Simulation summary

DFT-PBEsol run on SrNbO3 (Pnma), r2SCAN structure, axes a < c < b finished: mean Fermi velocity = 6.61 ×10⁵ m/s
rev-vdW-DF2 run on extra Mo atom on the Se side of free-standing Janus monolayer MoSSe in the 2H phase (remark: the same atoms are lower as another defect; not checked against measurements) finished: formation energy when neutral (from bcc Mo) = 5.72 eV
r²SCAN+rVV10 run on a-WO3 with 4.1 OH/nm² (W native oxide model), reaction O-H* + MoO2Cl2 → O-MoO2Cl* + HCl at a full inhibitor layer of acetic acid (bound by AcOH + OH* → C2H3O2* + H2O; 3.4 per nm²), less one molecule per cell,, 1.46 nm² cell (remark: not checked against measurements; a structure isn't fully relaxed; one patch of a glass that a learned potential made) finished: reaction energy (from the separated reactants to the separated products) = 0.03 eV
rev-vdW-DF2//r²SCAN+rVV10 run on initially bare (100) surface of TiN after replacing 1.4 N per nm² with 3 Cl each, removal of one surface atom as TiCl(g), 0.71 nm² cell (remark: not checked against measurements; an upper bound) finished: removal energy (at the easiest site found, with any ligands taken from the surface) = 7.82 eV
CCSD(T)//PBE0-D3(BJ) run on gas-phase reaction Al(N(CH3)2)(C2H5)2 → AlH(C2H5)2 + CH3NCH2 (remark: the same calculation in ωB97M-V missed its lab check on main-group barriers; the saddle lies below the separated products) finished: activation enthalpy at 298 K (one step) = 160.7 kJ/mol
DFT (LDA) run on wurtzite-structure Al0.75Sc0.25N with 6.25% cation-site occupancy by zirconium and 2.08% charge-compensating metal-site vacancies, stress-free, one quasi-random Al32Sc12Zr3N48 cell (remark: not checked against measurements) finished: lattice constant a = 3.260 Å, lattice constant c = 4.858 Å
DFT-HSE06 run on ferroelectric LN, H interstitial (H(i)), with the pure elements as reservoirs (remark: a lower state may be missing; not checked against measurements) finished: formation energy with Fermi level in mid gap = -0.85 eV, most stable charge with Fermi level in mid gap = 1 e, formation energy with Fermi level at valence band top (charge +1) = -3.46 eV, formation energy with Fermi level at valence band top (charge 0) = 1.05 eV, formation energy with Fermi level at valence band top (charge -1) = 5.83 eV
DFT-HSE06 run on quartz (silicon dioxide) (P3221, No. 154), P dopant on an O site (P(O)), charge 0, spin 1/2, about C1 symmetry, nucleus: O with 2 Si at 1.61 Å, 3.08 Å from the atom with the most spin finished: principal ¹⁷O hyperfine value (smallest in size) = -10.8 MHz, principal ¹⁷O hyperfine value (middle in size) = -10.8 MHz, principal ¹⁷O hyperfine value (largest in size) = -18.7 MHz, core-polarization part of the isotropic ¹⁷O hyperfine coupling = 1.77 MHz
DFT-r2SCAN run on polar orthorhombic (Pca21) HfO2 with Zr on 50% of the cation sites, stress-free, one quasi-random Hf16Zr16O64 cell, single domain, axis 1 the long one and 3 along the polarization as counted from fluorite (remark: not checked against measurements) finished: piezoelectric constant d33 = -1.7 pm/V, piezoelectric constant d31 = -3.6 pm/V, piezoelectric constant d32 = -2.3 pm/V, piezoelectric constant d15 = -3.3 pm/V, piezoelectric constant d24 = 7.4 pm/V, piezoelectric constant d33,f of a clamped film (along c) = -3.48 pm/V
DFT-r2SCAN run on tetragonal (P42/nmc) ZrO2:Be with Be at a cation-site fraction of 3.12% and compensating V_O at an O-site fraction of 1.56%, clamped to the polar phase's (111) plane at 0% biaxial strain, in its own lowest orientation, one quasi-random Zr31BeO63 cell (remark: not checked against measurements) finished: mean optical permittivity = 4.98
transition-state theory on PBE0-D3(BJ) run on gas-phase reaction Ge(NEtMe)4 + NH3 → Ge(NH2)(NEtMe)3 + HNEtMe (remark: not checked against measurements; the barrier from the reactants' complex may be much higher) finished: log10 of the rate per molecule in s⁻¹ under 100 Pa of the co-reactant (200 °C) = -11.6, log10 of the rate per molecule in s⁻¹ under 100 Pa of the co-reactant (300 °C) = -9.1, log10 of the rate per molecule in s⁻¹ under 100 Pa of the co-reactant (400 °C) = -7.4
HSE06 on r²SCAN+rVV10 geometries run on M-phase (P21/c) ZrO2 (100) film with 2 layers of metal ions and vacuum on both sides, bare (remark: not checked against measurements) finished: surface energy (mean of both faces) = 1.49 J/m2, energy relative to the bulk monoclinic (P21/c) phase = 1286.5 meV per cation, magnitude of the difference between its faces' vacuum levels = 0.00 eV